Calculated properties

Calculations on TiNiSi4 (space group P4/mmm) with MACE-MPA-0 (machine-learned potential) yield an elastic tensor component C$_{44}$ of 89.95 GPa, a Poisson's ratio (Voigt–Reuss–Hill average) of 0.276, a longitudinal sound velocity v$_l$ (polycrystalline) of 7.517 km s⁻¹, a transverse wave speed c$_T$ in a polycrystalline solid of 4.183 km s⁻¹ and a Debye temperature from elastic wave velocities of 564.0 K. Calculations on In2TeSe (space group R3m) with MACE-MPA-0+D3(BJ) (machine-learned potential) yield an elastic tensor component C$_{44}$ of 9.84 GPa and a Poisson's ratio (Voigt–Reuss–Hill average) of 0.262. Calculations on rhombohedral InGaSeTe (space group R3m) with PET-OMAD-S+D3(BJ) (machine-learned potential) yield an elastic tensor component C$_{44}$ of 16.18 GPa and a Poisson's ratio (Voigt–Reuss–Hill average) of 0.257. With MEAM (force field), we obtain for L10 PdNi an elastic tensor component C$_{44}$ of 92.09 GPa, a Poisson's ratio (Voigt–Reuss–Hill average) of 0.343, a longitudinal sound velocity v$_l$ (polycrystalline) of 5.140 km s⁻¹, a transverse wave speed c$_T$ in a polycrystalline solid of 2.515 km s⁻¹ and a Debye temperature from elastic wave velocities of 356.6 K. Calculations on hexagonal LiTlGe (space group P6$_3$mc) with MACE-MPA-0 (machine-learned potential) yield an elastic tensor component C$_{44}$ of 5.56 GPa. Calculations on trigonal In$_8$As$_3$PSb$_4$ (space group P3m1) with PET-OMAD-S (machine-learned potential) yield an elastic tensor component C$_{44}$ of 17.58 GPa, a highest Gamma-point phonon wavenumber of the calculated cell of 292.5 cm⁻¹ and an E$_{mix}$ (ref. In$_2$PSb and In$_2$AsSb, both P3m1) of -0.313 meV/atom. With MACE-MPA-0 (machine-learned potential), we obtain for rhombohedral YBiAlGaO$_6$ (space group R3) an elastic tensor component C$_{44}$ of 64.91 GPa, a highest Gamma-point phonon wavenumber of the calculated cell of 666.1 cm⁻¹ and an E$_{mix}$ (ref. Bi$_2$AlGaO$_6$ and Y$_2$AlGaO$_6$, both R3) of 5.957 meV/atom. Calculations on Be2Pb2AsP3 (space group R3m) with PET-OMAD-S (machine-learned potential) yield an elastic tensor component C$_{44}$ of 26.02 GPa and a highest Gamma-point phonon wavenumber of the calculated cell of 499.3 cm⁻¹. Calculations on GeCSi6O16 (space group P-4) with SevenNet-0 (machine-learned potential) yield an elastic tensor component C$_{44}$ of 32.47 GPa, a highest Gamma-point phonon wavenumber of the calculated cell of 1141 cm⁻¹ and an E$_{mix}$ (ref. GeSi$_3$O$_8$ and CSi$_3$O$_8$, both P$\bar{4}$) of 0.909 meV/atom. Calculations on rhombohedral Sn$_2$SeO$_3$ (space group R$\bar{3}$m) with MACE-MPA-0 (machine-learned potential) yield an elastic tensor component C$_{44}$ of 39.66 GPa, a highest Gamma-point phonon wavenumber of the calculated cell of 495.4 cm⁻¹, a Poisson's ratio (Voigt–Reuss–Hill average) of 0.296, a longitudinal sound velocity v$_l$ (polycrystalline) of 4.676 km s⁻¹, a transverse wave speed c$_T$ in a polycrystalline solid of 2.518 km s⁻¹ and a Debye temperature from elastic wave velocities of 321.5 K. Calculations on Si3GeSn2 (space group P3m1) with PET-OMAD-S (machine-learned potential) yield an elastic tensor component C$_{44}$ of 29.34 GPa, a Poisson's ratio (Voigt–Reuss–Hill average) of 0.297, a Vickers hardness (empirical model) of 4.264 GPa, a longitudinal sound velocity v$_l$ (polycrystalline) of 4.696 km s⁻¹, a transverse wave speed c$_T$ in a polycrystalline solid of 2.523 km s⁻¹ and a Debye temperature from elastic wave velocities of 288.4 K. Calculations on Ga5AlN4P2 (space group P3m1) with PET-MAD-S 1.6 (machine-learned potential) yield an elastic tensor component C$_{44}$ of 66.44 GPa, a Poisson's ratio (Voigt–Reuss–Hill average) of 0.277 and a Vickers hardness (empirical model) of 10.94 GPa. Calculations on Mg3ZnSn2Si2O12 (space group R3) with MACE-MPA-0+D3(BJ) (machine-learned potential) yield an elastic tensor component C$_{44}$ of 53.57 GPa, a highest Gamma-point phonon wavenumber of the calculated cell of 743.1 cm⁻¹, an E$_{mix}$ (ref. Zn$_2$SnSiO$_6$ and Mg$_2$SnSiO$_6$, both R3) of -1.807 meV/atom, a Poisson's ratio (Voigt–Reuss–Hill average) of 0.296, a longitudinal sound velocity v$_l$ (polycrystalline) of 7.205 km s⁻¹ and a transverse wave speed c$_T$ in a polycrystalline solid of 3.878 km s⁻¹. With PET-MAD-S 1.6 (machine-learned potential), we obtain for trigonal ZrWC (space group P3m1) an elastic tensor component C$_{44}$ of 25.94 GPa, a Poisson's ratio (Voigt–Reuss–Hill average) of 0.373, a longitudinal sound velocity v$_l$ (polycrystalline) of 5.065 km s⁻¹, a transverse wave speed c$_T$ in a polycrystalline solid of 2.276 km s⁻¹ and a Debye temperature from elastic wave velocities of 315.1 K. With PET-OMat-S+D3(BJ) (machine-learned potential), we obtain for trigonal Hf$_3$ZrSe$_8$ (space group P$\bar{3}$m1) an elastic tensor component C$_{44}$ of 17.66 GPa, an E$_{mix}$ (ref. HfSe$_2$ and ZrSe$_2$, both P$\bar{3}$m1) of 0.460 meV/atom and a Poisson's ratio (Voigt–Reuss–Hill average) of 0.211. With PBEsol, we obtain for trigonal Mg$_4$Sn$_3$SiN$_8$ (space group P3m1) (remark: doubtful) an elastic tensor component C$_{44}$ of 53.37 GPa, a Poisson's ratio (Voigt–Reuss–Hill average) of 0.296, a longitudinal sound velocity v$_l$ (polycrystalline) of 6.713 km s⁻¹, a transverse wave speed c$_T$ in a polycrystalline solid of 3.613 km s⁻¹ and a Debye temperature from elastic wave velocities of 509.0 K. With MACE-MPA-0 (machine-learned potential), we obtain for rhombohedral bismuth chromite (space group R32) an elastic tensor component C$_{44}$ of 40.95 GPa, a Poisson's ratio (Voigt–Reuss–Hill average) of 0.373, a longitudinal sound velocity v$_l$ (polycrystalline) of 5.109 km s⁻¹, a transverse wave speed c$_T$ in a polycrystalline solid of 2.301 km s⁻¹ and a Debye temperature from elastic wave velocities of 325.0 K. With MACE-MPA-0 (machine-learned potential), we obtain for tetragonal MnFeNi (space group I4mm) an elastic tensor component C$_{44}$ of 117.0 GPa, a Poisson's ratio (Voigt–Reuss–Hill average) of 0.227, a longitudinal sound velocity v$_l$ (polycrystalline) of 5.083 km s⁻¹, a transverse wave speed c$_T$ in a polycrystalline solid of 3.021 km s⁻¹ and a Debye temperature from elastic wave velocities of 442.4 K. With PET-OMAD-S (machine-learned potential), we obtain for trigonal AlGa$_3$N$_2$P$_2$ (space group P3m1) an elastic tensor component C$_{44}$ of 47.05 GPa and a highest Gamma-point phonon wavenumber of the calculated cell of 668.2 cm⁻¹. With SevenNet-l3i5 (machine-learned potential), we obtain for trigonal PdNi$_2$ (space group P$\bar{3}$m1) an elastic tensor component C$_{44}$ of 54.03 GPa, a Poisson's ratio (Voigt–Reuss–Hill average) of 0.336, a longitudinal sound velocity v$_l$ (polycrystalline) of 5.153 km s⁻¹, a transverse wave speed c$_T$ in a polycrystalline solid of 2.563 km s⁻¹ and a Debye temperature from elastic wave velocities of 367.3 K. Calculations on YAlO3 (space group R32) with PBE yield an elastic tensor component C$_{44}$ of 69.03 GPa, a highest Gamma-point phonon wavenumber of the calculated cell of 679.5 cm⁻¹, a Poisson's ratio (Voigt–Reuss–Hill average) of 0.312, a longitudinal sound velocity v$_l$ (polycrystalline) of 7.594 km s⁻¹, a transverse wave speed c$_T$ in a polycrystalline solid of 3.972 km s⁻¹ and a Debye temperature from elastic wave velocities of 583.8 K. In experiments on YAlO3 (perovskite structure, Pnma), the longitudinal speed of sound is 8.12 km/s (polycrystal) and the transverse speed of sound is 4.57 km/s (polycrystal). With PBEsol, we obtain for tetragonal HgIn$_2$Te$_4$ (space group I$\bar{4}$2m) an elastic tensor component C$_{44}$ of 18.30 GPa, a Poisson's ratio (Voigt–Reuss–Hill average) of 0.278, a longitudinal sound velocity v$_l$ (polycrystalline) of 2.699 km s⁻¹, a transverse wave speed c$_T$ in a polycrystalline solid of 1.496 km s⁻¹ and a Debye temperature from elastic wave velocities of 152.9 K. In experiments on it, the C44 is 21.4 GPa (defect stannite, single crystal, 77 K, ultrasonic). Calculations on tetragonal Ta$_2$Ga$_3$ (space group P4/m) with PET-OMat-S (machine-learned potential) yield an elastic tensor component C$_{44}$ of 67.83 GPa. With MACE-MPA-0 (machine-learned potential), we obtain for MnCoSeTe (space group P3m1) an elastic tensor component C$_{44}$ of 34.47 GPa, a Poisson's ratio (Voigt–Reuss–Hill average) of 0.309, a longitudinal sound velocity v$_l$ (polycrystalline) of 3.744 km s⁻¹, a transverse wave speed c$_T$ in a polycrystalline solid of 1.968 km s⁻¹ and a Debye temperature from elastic wave velocities of 247.0 K. With PET-OMat-S (machine-learned potential), we obtain for MgLaTl (space group P-62m) an elastic tensor component C$_{44}$ of 40.06 GPa. Calculations on Mn2PdNi (space group P4/mmm) with PET-OMat-S (machine-learned potential) yield an elastic tensor component C$_{44}$ of 86.55 GPa, a Poisson's ratio (Voigt–Reuss–Hill average) of 0.338, a longitudinal sound velocity v$_l$ (polycrystalline) of 4.835 km s⁻¹, a transverse wave speed c$_T$ in a polycrystalline solid of 2.394 km s⁻¹ and a Debye temperature from elastic wave velocities of 334.7 K. With r²SCAN+SOC, we obtain for rhombohedral Ga$_7$P$_4$Sb$_3$ (space group R3) an elastic tensor component C$_{44}$ of 41.40 GPa, a highest Gamma-point phonon wavenumber of the calculated cell of 360.9 cm⁻¹, a Poisson's ratio (Voigt–Reuss–Hill average) of 0.230, a Vickers hardness (empirical model) of 6.982 GPa, a longitudinal sound velocity v$_l$ (polycrystalline) of 5.173 km s⁻¹ and a transverse wave speed c$_T$ in a polycrystalline solid of 3.064 km s⁻¹. With PET-MAD-S 1.6 (machine-learned potential), we obtain for tetragonal LaYSi (space group I4/mmm) an elastic tensor component C$_{44}$ of 21.87 GPa. Calculations on trigonal zinc silicon nitride (space group P3m1) with PBE yield an elastic tensor component C$_{44}$ of 72.38 GPa. Calculations on rhombohedral ScNbC$_2$ (space group R$\bar{3}$m) with PET-OMAD-S (machine-learned potential) yield an elastic tensor component C$_{44}$ of 167.4 GPa. With MACE-MPA-0+D3(BJ) (machine-learned potential), we obtain for PbAl2SnO6 (space group R3) an elastic tensor component C$_{44}$ of 56.93 GPa and a Poisson's ratio (Voigt–Reuss–Hill average) of 0.298. With PET-OMat-S (machine-learned potential), we obtain for trigonal Si$_6$Ge$_5$Sn (space group P3m1) an elastic tensor component C$_{44}$ of 41.25 GPa, a Poisson's ratio (Voigt–Reuss–Hill average) of 0.223 and a Vickers hardness (empirical model) of 6.998 GPa.